Within LAK on r2SCAN geometries, an O atom (bonded to 3 Ga; 3.21 Å from the defect) at interstitial H (charge -1; as a hydroxyl; nearest metals Ga at 2.3 Å, Ga at 2.5 Å, Ga at 2.7 Å, Ga at 2.8 Å and Ga at 3.0 Å) in am-Ga2O3 (remark: such values missed their lab check; a learned potential made the glass; metals trap two of the electrons; includes a lasting rearrangement of the glass) is found to have a quadrupole coupling C_Q of ¹⁷O of 3.47 MHz.

An O atom (bonded to 2 In, 1 Ga and 1 Zn; to 1 In, 1 Ga and 1 Zn without the defect; 3.76 Å from the defect) at interstitial H (charge -1; as a hydroxyl; nearest metals Ga at 2.3 Å, Zn at 2.6 Å, Ga at 2.6 Å, In at 2.8 Å and In at 2.8 Å) in amorphous 2:1:3 indium-gallium-zinc oxide was studied in HSE06 on r2SCAN geometries (remark: such values missed their lab check; a learned potential made the glass; metals trap two of the electrons, and in HSE06 such forms are almost never as stable as charge +1; includes a lasting rearrangement of the glass), where its quadrupole coupling C_Q of ¹⁷O equals 1.33 MHz.

An ordered monolayer of the carboxylic acid C13H26O2 (R-COOH → RCOO* + H*, R = dodecyl, H* on a surface anion) on wurtzite ZnO, clean (10-10) surface (surface density 3.98 molecules per nm², 2 in each cell) was studied in optB88-vdW on rev-vdW-DF2 geometries (remark: not checked against measurements), where its reaction energy per molecule (from the uncoated surface and the gas, negative if favourable) equals -3.49 eV.

CH3C adlayer on the Al/Ru-terminated RuAl(110) surface (1.01 nm² of surface per periodic cell) was studied in RPBE//rev-vdW-DF2 (remark: not checked against measurements; a forced packing, past saturation; lies above a mixture of thinner and denser layers in rev-vdW-DF2), where its mean formation energy per adsorbate (10.9 per nm², against CH4(g) and H2(g)) equals 3.14 eV.

the reaction Pt(CH2CHCH2)2* + H* → Pt(CH2CHCH2)* + CH3CHCH2* on Pt(111) was studied in optB88-vdW//rev-vdW-DF2 (remark: this method puts whole depositions too far uphill), where its reaction energy (each species adsorbed separately) equals -0.17 eV.

S on O's site next to Ti on Hf's site in monoclinic HfO2 [P21/c] (in its lowest form at each charge) was studied in DD-r2SCAN (remark: not checked against measurements), where its relaxation volume (charge -2, Fermi level at the valence band top) equals 6.2 Å³ and its relaxation volume (charge -2, Fermi level at the conduction band bottom) equals 3.7 Å³.

a Janus monolayer of SnS-type Si2SeTe with the SiSe half above and the SiTe half below (with the ferroelectric distortion removed, cell fully relaxed) was studied in r2SCAN+rVV10 (remark: not checked against measurements; the gap closes away from the polar form, so it's sensitive to the k-mesh), where its energy relative to the polar form equals 167.54 meV per 4-atom cell.

Within LAK on r2SCAN geometries, hexagonal SiC (4H, P6₃mc) containing 7.6×10²⁰ Pb atoms/cm³ in place of 1.56% of the Si atoms (ordered neutral h-site dopants, 4 C neighbors, undoped-host lattice (r2SCAN), site sym. 3m, w/o SOC) (remark: the same calculation in HSE06 missed its lab check; another form is close in energy, and other methods may prefer it) is found to have a theoretical change in the band gap on doping (between the host-like band edges) of -0.029 eV.

The recoil ejection of TiF from the surface of initially bare TiN(100), then modified (N replaced by 3 F: 1.4 per nm²) (kick along the outward normal to the group TiF as a whole, which has 4 Ti-N and 1 Ti-F bonds to the surface and whose Ti lies 1.79 Å below the highest atom, 0.71 nm² cell at 0 K, one trajectory after a recoil of 8.397 eV) was studied in r2SCAN molecular dynamics, where its magnetic moment within the TiF's atomic spheres (at 120.68 fs) equals 1.92 μB and its magnetic moment within the TiF's atomic spheres (at 151.56 fs) equals 1.96 μB.

Sc-doped wurtzite ZnO with Sc on 8.33% of cation sites and charge-compensating vacancies on 4.17% of cation sites (σ = 0, single SQS configuration, Zn42Sc4O48) was studied in r2SCAN+rVV10, where its mean Bader charge of Zn equals 1.29 e, its mean Bader charge of Sc equals 2.04 e and its mean Bader charge of O equals -1.30 e.

a shorted capacitor of wurtzite Al0.67Sc0.33N (0001) between Ti-ended TiN(111) electrodes (8 cation planes thick, ordered alloy with zigzag chains of the rarer cation, rock-salt TiN strained to fit the film, abrupt single-domain model, with Sc in place of all the outermost cations at its top interface) was studied in TASK on r2SCAN+rVV10 geometries (remark: not checked against measurements; the electrode is strained by up to 5.6%; carriers spilled into the film in r2SCAN+rVV10, so barriers and fields reflect a pinned band edge, not the interface; such voltages were far off in lab checks, mostly with the wrong sign), where its built-in voltage (top electron barrier minus bottom, at zero displacement field) equals -0.79 V.

A Ga atom (with a share of the trapped electrons; neighbours O at 1.82, 1.88 and 1.94 Å; nearest metal Ga at 2.48 Å; 1.45 Å from the defect) at an O vacancy (charge 0; the missing O was bonded to 3 Ga; nearest metals Ga at 1.5 Å, Ga at 1.5 Å, Ga at 3.4 Å, Ga at 3.7 Å and Ga at 3.7 Å) in amorphous In-Ga mixed oxide with a molar In-to-Ga ratio of 1:5 was studied in HSE06 on r2SCAN geometries (remark: such values missed their lab check; a learned potential made the glass; includes a lasting rearrangement of the glass), where its quadrupole coupling C_Q of ⁷¹Ga equals 24.4 MHz and its field-gradient asymmetry η equals 0.23.

the dissociation Si3H8* → SiH3SiHSiH3* + H* on the mixed Ni/Si-terminated NiSi(111) surface precovered with 1.9 dmap per nm² (1.54 nm² cell, dmap: 1-dimethylamino-2-propoxide) was studied in harmonic transition-state theory on rev-vdW-DF2 (remark: this method missed its lab check on clean surfaces' barriers; an adsorbed state may be short-lived; it may split as it lands; the layer has a lower arrangement that the search missed), where its log10 of the forward rate constant in s⁻¹ (200 °C) equals 10.1, its log10 of the forward rate constant in s⁻¹ (300 °C) equals 10.3 and its log10 of the forward rate constant in s⁻¹ (400 °C) equals 10.5.

Iridium at the silicon position in quartz (SiO2) [P3_221, trigonal] (charge -2, spin 1/2, about C1 symmetry, nucleus: Ir with 4 O at 1.98 to 2.05 Å, part of the defect and with the most spin) was studied in HSE06, where its net spin on the atom (in its Voronoi cell) equals 0.801 electrons, its net s spin on the atom (in its PAW sphere) equals 0.055 electrons, its net p spin on the atom (in its PAW sphere) equals 0.009 electrons and its net d spin on the atom (in its PAW sphere) equals 0.735 electrons.

Vanadium (V, which isn't a vacancy) on La's site in hexagonal La2O3 [P-3m1] (net spin 3 μB at charge -1 and 4 μB at charge -2, in a metastable form at charge -2) was studied in DD-r2SCAN, where its mass-weighted displacement ΔQ between the charge states (-1/-2) equals 2.97 amu^½ Å and its largest displacement of an atom between the charge states (-1/-2) equals 0.12 Å.

Within transition-state theory with Eckart tunneling on ωB97M-V//ωB97X-D3(BJ), the homogeneous gas-phase protolytic reaction between AlH2(CH3) and H2 producing AlH3 and CH4 (remark: this method missed its lab check on rates) is found to have a log10 of the rate constant in cm³ molecule⁻¹ s⁻¹ (100 °C, high-pressure limit) of -27.6, a log10 of the rate constant in cm³ molecule⁻¹ s⁻¹ (200 °C, high-pressure limit) of -24.5, a log10 of the rate constant in cm³ molecule⁻¹ s⁻¹ (300 °C, high-pressure limit) of -22.4 and a log10 of the rate constant in cm³ molecule⁻¹ s⁻¹ (400 °C, high-pressure limit) of -20.9.